Relaxed structures from a DFT study of interstitial Ge near the interface of HfO2/SiO2 on Si0.75Ge0.25(001) strained to Si

They can include metastable forms and reference structures, such as a clean host or a free molecule. Learned potentials proposed many of the starting structures, and made any amorphous part.

A periodic cell (Ge23H4Hf33O130Si100, charge +1, net moment 1 μB), relaxed in r2SCAN:
290
Lattice="10.8885 0 0 0 10.8885 0 1.0626 -0.3853 38.1647" pbc="T T T"
O 2.857 2.715 0.035
O 8.303 8.142 0.087
Si 9.454 9.294 0.202
Si 1.581 1.73 0.337
Si 4.016 3.824 0.317
Si 1.945 7.094 0.347
Si 4.042 9.432 0.323
Si 7.213 6.984 0.397
Si 7.504 1.804 0.496
Si 9.143 3.57 0.492
Si 0.186 8.152 1.526
Ge 2.805 0.074 1.593
Si 5.681 2.763 1.638
Si 3.038 5.511 1.65
Ge 5.574 8.173 1.618
Si 8.497 0.053 1.653
Ge 8.295 5.388 1.733
Ge 0.066 2.759 1.773
Si 4.277 1.387 2.974
Ge 1.532 4.215 3.031
Si 9.777 6.788 2.986
Si 1.504 9.513 2.992
Ge 6.998 9.61 2.975
Si 6.91 4.1 3.148
Si 4.328 6.802 3.113
Si 9.762 1.292 3.181
Si 5.599 0.039 4.388
Ge 2.915 2.746 4.386
Si 8.339 2.711 4.434
Si 2.9 8.189 4.38
Ge 8.377 8.164 4.365
Si 0.172 5.51 4.459
Si 5.635 5.472 4.525
Si 0.241 10.84 4.485
Si 1.573 1.364 5.819
Si 6.965 1.368 5.763
Si 4.246 4.11 5.805
Si 9.712 4.094 5.799
Si 7.022 6.831 5.838
Si 1.551 6.851 5.77
Si 4.268 9.546 5.779
Si 9.723 9.52 5.789
Ge 8.342 0.006 7.15
Si 2.951 0.04 7.179
Ge 5.601 2.717 7.156
Si 11.082 2.732 7.172
Ge 2.891 5.484 7.178
Si 8.389 5.472 7.186
Ge 11.055 8.149 7.183
Si 5.64 8.196 7.179
Si 9.721 1.372 8.54
Si 4.28 1.37 8.596
Si 1.529 4.104 8.56
Ge 6.982 4.12 8.556
Si 4.3 6.823 8.56
Si 9.709 6.799 8.61
Si 6.994 9.537 8.572
Ge 1.554 9.568 8.556
Si 5.677 0.029 9.944
Si 11.022 0.003 9.923
Si 2.935 2.792 9.91
Ge 8.344 2.701 9.962
Si 11.081 5.447 9.96
Si 5.616 5.469 9.957
Ge 2.947 8.177 9.969
Si 8.347 8.184 9.953
Si 1.54 1.396 11.143
Si 9.688 4.114 11.297
Si 1.546 6.805 11.338
Si 6.972 6.83 11.299
Si 4.359 9.562 11.299
Si 6.987 1.342 11.407
Si 4.294 4.112 11.368
Si 9.681 9.543 11.363
Ge 2.945 0.107 12.519
Ge 11.043 2.658 12.556
Si 2.962 5.532 12.713
Ge 8.32 5.475 12.704
Si 11.082 8.18 12.691
Si 8.322 -0.025 12.81
Si 5.647 2.73 12.772
Ge 5.669 8.19 12.76
Ge 1.549 4.07 13.895
Si 1.633 9.594 13.884
Si 4.274 1.328 14.087
Si 9.756 1.317 14.075
Si 9.731 6.848 14.088
Si 6.971 4.1 14.17
Si 4.223 6.907 14.194
Ge 7.02 9.522 14.362
Si 2.628 2.5 15.24
Si 10.907 5.211 15.243
Si 0.533 0.173 15.311
Si 8.7 2.967 15.329
Si 3.243 8.764 15.362
Si 5.039 10.414 15.413
Si 5.826 5.754 15.457
Si 8.24 7.831 15.637
O 1.556 1.373 15.752
O 9.804 4.1 15.808
O 7.05 6.747 15.893
H 0.79 5.822 16.346
O 3.062 3.305 16.58
O 8.163 2.189 16.663
O 11.173 10.238 16.713
H 5.277 -0.041 16.82
O 2.456 8.636 16.828
O 5.102 5.404 16.876
O 8.886 8.07 17.132
Si 1.26 9.353 17.685
Si 2.588 3.375 18.125
O 6.466 3.546 18.054
Si 7.85 2.711 18.163
O 1.061 3.965 18.232
O 10.022 5.899 18.161
Si 5.305 4.647 18.28
Si 9.775 7.488 18.367
O 11.206 8.242 18.389
O 2.682 1.893 18.739
O 9.219 3.457 18.658
O 3.818 4.215 18.801
Si 10.496 4.479 18.806
O 1.953 10.255 18.837
O 7.445 1.491 19.119
O 5.942 5.574 19.449
Si 2.06 0.749 19.676
O 8.994 7.724 19.799
O 0.56 1.274 20.042
O 6.666 10.061 20.136
Si 7.529 0.538 20.405
O 10.726 4.727 20.378
O 9.124 0.247 20.598
O 2.922 0.561 21.026
Si 6.383 5.179 20.959
Si 10.388 1.024 21.208
O 7.828 4.525 21.235
Si 9.192 7.981 21.39
Hf 5.998 8.787 21.46
O 5.284 4.142 21.59
O 6.377 6.648 21.671
O 7.07 1.206 21.797
O 3.251 5.745 21.822
O 10.36 8.946 21.75
Hf 9.714 4.454 21.98
O 10.028 2.406 22.057
O 4.149 8.219 22.059
O 9.323 6.57 22.246
O 7.849 8.558 22.216
O 2.846 3.131 22.319
Si 3.888 4.351 22.343
O 1.548 7.685 22.309
O 11.049 0.273 22.488
Si 3.01 7.17 22.53
O 5.393 10.263 22.727
Hf 3.142 1.021 22.931
O 11.29 4.805 23.3
Hf 0.693 9.225 23.279
O 2.585 9.946 23.447
Hf 7.575 6.62 23.487
Hf 6.575 0.837 23.68
O 4.897 1.942 23.733
O 1.591 1.803 23.892
O 3.841 4.581 24.005
O 6.465 4.99 23.979
Hf 10.434 1.53 24.103
O 8.857 4.851 24.11
O 8.406 1.968 24.162
O 3.34 7.187 24.207
O 5.876 7.596 24.206
Hf 1.844 3.818 24.32
Hf 4.439 9.175 24.273
O 11.46 7.819 24.818
Hf 10.43 6.022 24.879
O 8.728 7.44 24.94
O 10.637 10.594 24.888
O 6.22 10.132 25.041
Hf 5.034 5.907 25.139
O 3.715 0.324 25.219
Hf 7.504 3.592 25.163
O 10.996 3.063 25.41
O 1.376 5.468 25.621
O 6.576 1.657 25.697
Hf 4.537 2.189 25.862
O 2.712 3.003 26.055
O 5.588 3.998 26.096
Hf 2.152 7.305 26.161
O 3.712 8.758 26.182
O 6.699 6.26 26.481
O 3.757 6.009 26.67
O 8.608 9.757 26.672
O 9.788 5.984 26.761
Hf 6.827 -0.256 26.896
Hf 8.3 7.571 26.927
Hf 10.526 10.411 26.936
O 1.456 0.766 27.013
O 1.279 9.109 27.025
Hf 3.023 10.464 27.049
O 7.996 3.742 27.061
O 9.927 1.442 27.185
Hf 0.938 2.708 27.296
O 4.684 0.892 27.511
O 6.5 8.804 27.703
Hf 6.507 4.904 28.039
O 1.931 6.885 28.228
O 9.974 7.929 28.177
O 7.265 1.119 28.339
O 10.389 3.9 28.359
Hf 8.876 2.482 28.519
O 2.236 3.778 28.481
O 4.897 3.664 28.62
Hf 3.376 5.461 28.643
O 8.024 6.153 28.705
Hf 9.957 5.845 28.893
O 5.223 6.379 29.004
O 2.768 9.699 29.018
O 10.616 10.322 29.032
Hf 0.83 8.501 29.127
Hf 5.595 1.87 29.338
O 0.919 1.852 29.518
Hf 5.786 8.312 29.527
O 7.291 3.447 29.552
O 5.41 10.461 29.803
O 3.732 1.49 30.061
Hf 2.357 2.95 30.349
O 11.061 6.93 30.281
O 9.266 1.863 30.428
O 2.903 5.103 30.543
O 7.403 8.201 30.518
Hf 10.892 0.477 30.738
Hf 3.609 10.346 30.654
O 9.535 4.646 30.898
O 4.417 8.446 31.032
O 0.921 9.352 31.045
O 5.849 2.486 31.393
Hf 7.928 3.222 31.525
O 1.949 0.845 31.764
O 1.057 3.674 31.811
Si 10.574 4.485 32.11
Si 7.725 8.415 32.083
O 3.501 3.371 32.234
O 7.077 4.916 32.203
Hf 11.172 7.854 32.282
O 2.404 7.192 32.403
O 9.184 7.864 32.384
O 9.881 0.095 32.453
O 7.457 9.958 32.461
Hf 2.499 5.167 32.593
Si 4.831 2.587 32.66
O 7.8 1.712 32.799
O 11.233 5.796 32.781
O 3.236 9.824 32.834
O 6.52 7.588 32.903
Si 8.401 0.25 33.077
Si 2.755 0.453 33.139
O 4.262 1.116 33.076
O 4.752 5.935 33.116
Hf 4.075 7.939 33.062
O 9.762 3.568 33.218
Si 6.402 5.936 33.214
O 5.431 3.304 34.012
O 11.275 8.67 34.105
O 1.933 0.724 34.47
O 2.444 5.208 34.58
O 7.265 5.814 34.616
O 8.231 0.065 34.705
Si 9.986 3.402 34.867
O 3.423 7.647 34.955
O 11.5 2.831 35.211
O 8.768 2.514 35.426
O 9.702 4.893 35.425
O 9.322 7.455 35.399
O 3.457 2.523 35.493
Si 5.072 2.756 35.508
Si 10.813 8.138 35.541
Si 1.934 1.901 35.587
Si 8.567 6.045 35.576
Si 2.461 6.479 35.561
Si 7.801 1.236 35.724
O 6.181 1.587 35.738
O 11.874 6.985 35.99
O 5.37 3.828 36.783
Ge 5.32 5.933 36.833
O 10.826 9.228 36.776
O 3.022 5.901 37.027
O 1.846 1.222 37.053
O 7.882 5.969 37.071
O 8.13 0.756 37.22
H 5.733 9.581 37.248
H 10.702 3.618 37.337
O 3.937 7.978 38.018

A periodic cell (Ge23H4Hf33O130Si100, charge +1, net moment 1 μB), relaxed in r2SCAN:
290
Lattice="10.8885 0 0 0 10.8885 0 1.0626 -0.3853 38.1647" pbc="T T T"
O 2.818 2.759 0.084
O 8.268 8.143 0.109
Si 4.026 3.854 0.231
Si 9.444 9.267 0.209
Si 1.554 1.765 0.338
Si 1.896 7.007 0.382
Si 7.179 6.974 0.388
Si 3.952 9.375 0.389
Si 7.479 1.799 0.492
Si 9.108 3.577 0.49
Si 8.488 0.05 1.643
Ge 2.746 0.084 1.598
Si 5.648 2.764 1.615
Si 0.174 8.133 1.552
Ge 5.557 8.164 1.632
Ge 8.262 5.389 1.74
Si 3.049 5.485 1.674
Ge 10.918 2.764 1.775
Si 4.269 1.376 2.962
Ge 1.525 4.199 3.024
Si 9.753 6.775 2.999
Si 1.471 9.507 3.012
Ge 6.987 9.613 2.974
Si 6.881 4.084 3.144
Si 4.305 6.801 3.134
Si 9.739 1.291 3.184
Si 5.585 0.035 4.388
Ge 2.902 2.729 4.382
Si 8.317 2.711 4.436
Si 2.883 8.194 4.395
Ge 8.357 8.157 4.37
Si 0.218 -0.043 4.497
Si 0.17 5.5 4.456
Si 5.625 5.466 4.531
Si 1.56 1.361 5.826
Si 6.949 1.366 5.765
Si 4.228 4.104 5.802
Si 9.704 4.088 5.797
Si 1.534 6.848 5.775
Si 7.008 6.825 5.846
Si 4.258 9.546 5.787
Si 9.702 9.516 5.794
Si 2.94 0.039 7.185
Ge 8.325 0.004 7.155
Ge 5.586 2.716 7.158
Si 11.07 2.73 7.177
Ge 2.878 5.479 7.179
Si 8.384 5.469 7.187
Ge 11.039 8.147 7.186
Si 5.627 8.192 7.185
Si 9.71 1.368 8.542
Si 4.27 1.369 8.601
Si 1.517 4.101 8.564
Ge 6.974 4.116 8.556
Si 4.289 6.817 8.563
Si 9.699 6.796 8.615
Si 6.982 9.533 8.578
Ge 1.544 9.563 8.558
Si 5.667 0.027 9.949
Si 11.013 0 9.925
Si 2.926 2.792 9.914
Ge 8.335 2.699 9.964
Si 11.073 5.446 9.964
Si 5.609 5.467 9.958
Ge 2.938 8.173 9.971
Si 8.338 8.183 9.957
Si 1.533 1.393 11.144
Si 9.681 4.111 11.299
Si 1.54 6.804 11.342
Si 6.964 6.828 11.301
Si 4.351 9.559 11.303
Si 6.981 1.34 11.411
Si 4.288 4.111 11.37
Si 9.674 9.542 11.366
Ge 2.938 0.105 12.521
Ge 11.039 2.657 12.557
Si 2.959 5.531 12.716
Ge 8.315 5.475 12.706
Si 11.077 8.181 12.694
Si 8.318 -0.025 12.813
Si 5.642 2.729 12.774
Ge 5.664 8.189 12.764
Ge 1.547 4.068 13.896
Si 1.628 9.594 13.89
Si 4.271 1.325 14.087
Si 9.755 1.315 14.078
Si 9.727 6.848 14.089
Si 6.968 4.1 14.17
Si 4.221 6.904 14.2
Ge 7.018 9.521 14.365
Si 2.628 2.5 15.241
Si 10.906 5.212 15.242
Si 0.533 0.175 15.317
Si 8.7 2.969 15.326
Si 3.243 8.762 15.363
Si 5.036 10.413 15.415
Si 5.827 5.753 15.461
Si 8.24 7.83 15.64
O 1.555 1.377 15.759
O 9.803 4.103 15.809
O 7.049 6.747 15.898
H 0.789 5.823 16.345
O 3.071 3.306 16.579
O 8.165 2.194 16.662
O 11.176 10.241 16.722
H 5.271 -0.041 16.822
O 2.458 8.636 16.832
O 5.113 5.398 16.884
O 8.889 8.066 17.137
Si 1.265 9.353 17.689
Si 2.6 3.373 18.124
O 6.477 3.542 18.075
Si 7.863 2.709 18.164
O 1.073 3.963 18.234
O 10.031 5.897 18.168
Si 5.315 4.645 18.289
Si 9.782 7.486 18.37
O 11.211 8.242 18.394
O 2.696 1.89 18.735
O 9.233 3.454 18.66
O 3.828 4.21 18.807
Si 10.508 4.477 18.807
O 1.96 10.252 18.843
O 7.47 1.479 19.111
O 5.95 5.575 19.459
Si 2.075 0.749 19.675
O 9.005 7.722 19.806
O 0.578 1.279 20.047
O 6.692 10.056 20.136
Si 7.553 0.534 20.401
O 10.741 4.723 20.38
O 9.146 0.243 20.605
O 2.94 0.563 21.026
Si 6.401 5.176 20.964
Si 10.408 1.023 21.213
O 7.848 4.525 21.24
Si 9.212 7.978 21.395
Hf 6.022 8.783 21.458
O 5.307 4.138 21.601
O 6.397 6.644 21.68
O 7.091 1.211 21.787
O 3.277 5.742 21.832
O 10.381 8.942 21.754
Hf 9.734 4.452 21.983
O 10.048 2.405 22.065
O 4.176 8.217 22.073
O 7.869 8.557 22.223
O 2.865 3.132 22.327
O 9.344 6.569 22.252
O 1.573 7.684 22.313
Si 3.912 4.347 22.354
O 11.072 0.272 22.492
Si 3.035 7.167 22.538
O 5.416 10.265 22.718
Hf 3.161 1.02 22.93
O 11.311 4.802 23.306
Hf 0.716 9.223 23.281
O 2.607 9.946 23.45
Hf 7.597 6.617 23.493
Hf 6.597 0.844 23.667
O 4.918 1.946 23.727
O 1.614 1.801 23.9
O 3.866 4.574 24.017
O 6.488 4.987 23.994
Hf 10.457 1.53 24.108
O 8.879 4.85 24.117
O 8.43 1.969 24.165
O 3.364 7.182 24.214
O 5.901 7.592 24.218
Hf 1.864 3.816 24.328
Hf 4.467 9.174 24.269
O 11.483 7.819 24.82
Hf 10.454 6.021 24.883
O 8.751 7.437 24.947
O 10.658 10.593 24.892
O 6.254 10.137 25.024
O 3.745 0.326 25.214
Hf 7.529 3.593 25.173
Hf 5.058 5.906 25.152
O 11.019 3.061 25.419
O 1.4 5.469 25.626
O 6.598 1.66 25.694
Hf 4.558 2.195 25.855
O 2.734 3.004 26.066
O 5.61 3.996 26.115
Hf 2.18 7.307 26.161
O 3.737 8.762 26.177
O 6.722 6.263 26.499
O 3.784 6.011 26.681
O 8.637 9.747 26.684
O 9.81 5.982 26.766
Hf 6.866 -0.238 26.874
Hf 8.333 7.564 26.933
Hf 10.555 10.409 26.939
O 1.48 0.768 27.017
O 1.308 9.112 27.023
Hf 3.053 10.471 27.041
O 8.016 3.745 27.072
O 9.946 1.437 27.19
Hf 0.966 2.711 27.307
O 4.702 0.909 27.51
O 6.487 8.833 27.677
Hf 6.533 4.91 28.061
O 1.968 6.897 28.226
O 10.006 7.922 28.184
O 7.28 1.117 28.344
O 10.411 3.897 28.36
Hf 8.896 2.482 28.521
O 2.253 3.806 28.489
O 4.915 3.694 28.662
Hf 3.411 5.479 28.662
O 8.055 6.148 28.72
Hf 9.989 5.841 28.907
O 5.252 6.414 29.019
O 2.814 9.698 29.008
O 10.651 10.316 29.037
Hf 0.867 8.495 29.124
Hf 5.613 1.872 29.349
O 0.954 1.859 29.522
Hf 5.803 8.364 29.497
O 7.316 3.437 29.562
O 5.406 10.484 29.832
O 3.736 1.501 30.052
O 11.113 6.925 30.279
O 9.302 1.852 30.424
Hf 2.379 2.978 30.352
O 7.464 8.298 30.418
O 2.907 5.151 30.563
Hf 10.921 0.475 30.735
Hf 3.586 10.381 30.661
O 9.565 4.644 30.894
O 4.427 8.46 31.042
O 1.001 9.345 31.04
O 5.878 2.452 31.4
Hf 7.964 3.182 31.538
O 1.973 0.83 31.768
O 1.086 3.672 31.826
Si 7.775 8.394 31.999
Si 10.6 4.485 32.112
O 3.547 3.391 32.211
O 7.08 4.852 32.217
O 9.222 7.822 32.297
Hf 11.214 7.858 32.286
O 9.904 0.046 32.428
O 2.429 7.208 32.53
O 7.487 9.904 32.48
Hf 2.532 5.174 32.623
Si 4.857 2.582 32.668
O 6.555 7.513 32.722
O 7.837 1.662 32.789
O 11.263 5.797 32.779
O 3.238 9.814 32.886
Hf 4.168 7.982 32.981
Si 8.434 0.201 33.082
O 4.266 1.111 33.058
Si 2.764 0.455 33.16
O 9.772 3.561 33.204
Si 6.41 5.908 33.184
O 4.753 5.954 33.155
O 5.446 3.301 34.012
O 11.207 8.698 34.097
O 1.921 0.747 34.469
O 2.42 5.104 34.61
O 7.185 5.865 34.625
O 8.276 0.033 34.709
Si 9.973 3.406 34.864
O 11.497 2.858 35.213
O 3.427 7.464 35.167
O 8.774 2.489 35.408
O 9.631 4.896 35.391
O 9.235 7.466 35.381
O 3.478 2.509 35.485
Si 5.105 2.767 35.531
Si 10.735 8.124 35.516
Si 1.944 1.933 35.585
Si 8.494 6.044 35.595
Si 7.801 1.213 35.706
O 6.186 1.535 35.666
Si 2.329 6.288 35.676
Ge 5.162 7.733 35.827
O 11.755 6.913 35.878
O 5.422 3.771 36.785
O 10.819 9.177 36.777
O 1.835 1.247 37.048
O 7.86 5.96 37.089
O 8.113 0.749 37.213
O 2.729 5.772 37.16
H 5.56 9.504 37.225
H 10.672 3.623 37.336
O 3.896 7.89 37.989

A periodic cell (Ge23H4Hf33O130Si100, charge +2), relaxed in r2SCAN:
290
Lattice="10.8885 0 0 0 10.8885 0 1.0626 -0.3853 38.1647" pbc="T T T"
O 2.839 2.756 0.071
O 8.295 8.145 0.107
Si 4.039 3.858 0.224
Si 9.448 9.295 0.196
Si 1.565 1.774 0.326
Si 1.905 6.989 0.412
Si 7.213 6.973 0.394
Si 7.49 1.802 0.483
Si 9.132 3.572 0.482
Si 4.052 9.419 0.452
Si 0.194 8.166 1.535
Ge 2.747 0.096 1.6
Si 8.5 0.059 1.644
Si 5.667 2.773 1.608
Ge 8.294 5.385 1.738
Si 3.064 5.471 1.692
Ge 5.607 8.154 1.681
Ge 0.048 2.761 1.777
Si 4.3 1.374 2.958
Ge 1.543 4.183 3.038
Si 9.79 6.773 2.988
Si 1.503 9.5 3.017
Ge 7.033 9.617 3
Si 6.909 4.082 3.141
Si 9.762 1.286 3.185
Si 4.323 6.79 3.15
Si 5.609 0.033 4.394
Ge 2.928 2.717 4.388
Si 8.341 2.707 4.437
Si 2.909 8.188 4.407
Ge 8.399 8.151 4.376
Si 0.241 -0.045 4.499
Si 0.195 5.5 4.46
Si 5.651 5.455 4.535
Si 1.583 1.355 5.831
Si 6.973 1.365 5.769
Si 4.254 4.094 5.808
Si 9.725 4.087 5.797
Si 1.557 6.843 5.783
Si 7.034 6.821 5.845
Si 4.283 9.545 5.793
Si 9.735 9.511 5.802
Si 2.962 0.034 7.191
Ge 8.35 0.001 7.156
Si 0.202 2.728 7.177
Ge 5.61 2.71 7.165
Ge 2.903 5.473 7.183
Si 8.405 5.465 7.189
Ge 11.065 8.142 7.197
Si 5.653 8.188 7.185
Si 9.732 1.365 8.544
Si 4.291 1.364 8.605
Si 1.539 4.097 8.566
Ge 6.996 4.114 8.559
Si 4.313 6.814 8.563
Si 9.718 6.791 8.618
Si 7.005 9.53 8.578
Ge 1.567 9.56 8.565
Si 5.689 0.023 9.949
Si 11.033 -0.003 9.928
Si 2.947 2.788 9.917
Ge 8.355 2.695 9.967
Si 11.093 5.441 9.965
Si 5.63 5.463 9.961
Ge 2.961 8.168 9.975
Si 8.358 8.179 9.959
Si 1.552 1.39 11.146
Si 9.7 4.108 11.3
Si 1.558 6.799 11.342
Si 6.983 6.825 11.303
Si 4.372 9.555 11.303
Si 6.999 1.336 11.412
Si 4.307 4.107 11.372
Si 9.692 9.538 11.368
Ge 2.958 0.101 12.522
Ge 11.055 2.652 12.558
Si 2.975 5.527 12.716
Ge 8.333 5.472 12.708
Si 11.095 8.176 12.695
Si 8.334 -0.03 12.814
Si 5.659 2.725 12.775
Ge 5.681 8.185 12.765
Ge 1.56 4.066 13.893
Si 1.645 9.59 13.887
Si 4.287 1.323 14.089
Si 9.769 1.312 14.077
Si 9.743 6.845 14.091
Si 6.984 4.097 14.17
Si 4.234 6.904 14.197
Ge 7.031 9.519 14.365
Si 2.64 2.497 15.239
Si 10.922 5.209 15.245
Si 0.546 0.17 15.314
Si 8.714 2.966 15.326
Si 3.256 8.76 15.365
Si 5.051 10.411 15.418
Si 5.838 5.751 15.457
Si 8.251 7.828 15.639
O 1.568 1.371 15.753
O 9.819 4.098 15.807
O 7.062 6.743 15.892
H 0.807 5.82 16.345
O 3.074 3.308 16.575
O 8.174 2.189 16.658
O 11.186 10.233 16.714
H 5.291 -0.043 16.824
O 2.467 8.629 16.829
O 5.114 5.401 16.875
O 8.896 8.07 17.133
Si 1.272 9.347 17.686
Si 2.6 3.374 18.119
O 6.478 3.544 18.057
Si 7.863 2.71 18.157
O 1.073 3.962 18.229
O 10.032 5.896 18.155
Si 5.315 4.644 18.278
Si 9.787 7.485 18.365
O 11.217 8.238 18.392
O 2.696 1.89 18.727
O 9.231 3.455 18.658
O 3.829 4.211 18.801
Si 10.508 4.477 18.798
O 1.964 10.25 18.837
O 7.461 1.484 19.107
O 5.949 5.573 19.449
Si 2.072 0.749 19.664
O 9.007 7.718 19.8
O 0.573 1.278 20.032
O 6.683 10.058 20.127
Si 7.545 0.535 20.393
O 10.737 4.728 20.372
O 9.138 0.244 20.598
O 2.932 0.566 21.019
Si 6.388 5.175 20.956
Si 10.403 1.025 21.197
O 7.835 4.53 21.243
Si 9.202 7.978 21.389
Hf 6.009 8.783 21.443
O 5.293 4.137 21.592
O 6.376 6.643 21.674
O 7.082 1.21 21.782
O 3.263 5.745 21.826
O 10.363 8.95 21.756
Hf 9.724 4.455 21.969
O 10.039 2.406 22.052
O 4.163 8.221 22.077
O 7.853 8.55 22.21
O 2.847 3.136 22.319
Si 3.897 4.349 22.343
O 9.337 6.57 22.25
O 1.559 7.689 22.307
O 11.073 0.279 22.479
Si 3.019 7.169 22.532
O 5.411 10.26 22.713
Hf 3.143 1.025 22.919
O 11.297 4.807 23.299
Hf 0.705 9.229 23.272
O 2.598 9.951 23.446
Hf 7.58 6.613 23.477
Hf 6.582 0.844 23.657
O 4.902 1.944 23.721
O 1.601 1.81 23.898
O 3.852 4.573 24.009
O 6.471 4.985 23.99
Hf 10.443 1.537 24.087
O 8.864 4.851 24.111
O 8.414 1.972 24.158
O 3.345 7.182 24.212
O 5.885 7.589 24.213
Hf 1.851 3.823 24.317
Hf 4.455 9.172 24.258
O 11.467 7.826 24.815
Hf 10.438 6.027 24.868
O 8.733 7.44 24.932
O 10.646 10.604 24.883
O 6.229 10.139 25.024
Hf 5.04 5.907 25.142
O 3.722 0.336 25.217
Hf 7.518 3.595 25.163
O 10.999 3.067 25.409
O 1.38 5.473 25.621
O 6.583 1.661 25.691
Hf 4.541 2.2 25.845
O 2.717 3.013 26.063
O 5.596 4.001 26.115
Hf 2.159 7.314 26.151
O 3.719 8.766 26.174
O 6.701 6.271 26.491
O 3.761 6.012 26.677
O 8.624 9.759 26.665
O 9.79 5.988 26.755
Hf 6.855 -0.229 26.863
Hf 8.313 7.571 26.911
Hf 10.54 10.42 26.925
O 1.46 0.778 27.019
O 1.286 9.118 27.02
Hf 3.034 10.478 27.029
O 7.999 3.747 27.068
O 9.93 1.447 27.191
Hf 0.941 2.72 27.284
O 4.685 0.915 27.511
O 6.498 8.832 27.677
Hf 6.51 4.911 28.041
O 1.937 6.897 28.226
O 9.981 7.929 28.176
O 7.259 1.12 28.346
O 10.393 3.9 28.36
Hf 8.877 2.487 28.518
O 2.227 3.805 28.49
Hf 3.38 5.482 28.645
O 4.889 3.692 28.653
O 8.029 6.155 28.708
Hf 9.96 5.846 28.885
O 5.221 6.408 29.004
O 2.777 9.709 29.006
O 10.624 10.322 29.036
Hf 0.836 8.501 29.116
Hf 5.593 1.885 29.332
O 0.934 1.854 29.54
Hf 5.782 8.347 29.472
O 7.289 3.444 29.555
O 5.383 10.456 29.831
O 3.722 1.497 30.053
Hf 2.362 2.97 30.339
O 11.064 6.933 30.281
O 9.274 1.862 30.429
O 7.382 8.228 30.487
O 2.894 5.153 30.566
Hf 3.566 10.382 30.643
Hf 10.892 0.474 30.733
O 9.534 4.643 30.894
O 4.368 8.415 31.001
O 0.959 9.336 31.044
O 5.85 2.479 31.393
Hf 7.93 3.207 31.525
O 1.974 0.795 31.778
O 1.06 3.669 31.816
Si 10.571 4.481 32.106
Si 7.709 8.409 32.052
O 3.507 3.375 32.227
O 7.067 4.906 32.203
Hf 11.145 7.853 32.266
O 9.868 0.052 32.428
O 9.158 7.837 32.353
O 2.394 7.2 32.516
O 7.436 9.939 32.471
Hf 2.49 5.151 32.598
Si 4.838 2.588 32.667
O 7.807 1.692 32.791
O 11.236 5.794 32.774
O 6.488 7.571 32.853
Hf 4.121 7.942 32.903
O 3.278 9.8 32.912
Si 8.398 0.228 33.073
O 4.271 1.113 33.072
Si 2.776 0.441 33.164
O 9.757 3.565 33.212
O 4.733 5.942 33.156
Si 6.391 5.915 33.214
O 5.436 3.316 34.006
O 11.211 8.696 34.084
O 1.935 0.733 34.478
O 2.42 5.161 34.601
O 7.2 5.841 34.635
O 8.243 0.046 34.701
Si 9.975 3.406 34.865
O 11.503 2.856 35.2
O 3.538 7.503 35.202
O 8.778 2.494 35.42
O 9.654 4.896 35.41
O 9.257 7.459 35.388
O 3.471 2.532 35.483
Si 5.098 2.788 35.525
Si 10.739 8.153 35.51
Si 1.946 1.932 35.577
Si 8.509 6.039 35.598
Si 7.794 1.225 35.709
O 6.179 1.562 35.684
Si 2.353 6.346 35.65
O 11.807 6.987 35.917
Ge 5.045 7.348 36.305
O 5.409 3.808 36.775
O 10.801 9.218 36.763
O 1.84 1.251 37.045
O 2.834 5.83 37.123
O 7.868 5.972 37.094
O 8.112 0.746 37.211
H 5.654 9.444 37.25
H 10.709 3.617 37.333
O 4.046 7.827 37.966
